Calculated properties

When thermal ALD of CoSi from sequential [Co(iPr-amd)2] and then SiH$_{3}$CH$_{3}$ pulses on mixed Co/Si-terminated CoSi(100) (doses: 10 Pa for 2 s then 100 Pa for 10 s, with 5 s purges, iPr-amd: N,N'-diisopropylacetamidinate) is calculated with a mean-field microkinetic model on rev-vdW-DF2 (worse than guessing on published processes) (remark: this model missed its lab check; growth from the precursor alone may be false; the precursor already loosens a ligand as it lands; the model has no sink for the precursor's carbon, so any that stays limits growth; no growth of CoSi, with solid Si3N4 favoured; that may be false, as this functional puts deposition too far uphill; not yet steady), the net growth per cycle of cobalt at a deposition temperature of 100 °C is 0.017 atoms/nm² and the net growth per cycle of silicon at a deposition temperature of 100 °C is 0.034 atoms/nm².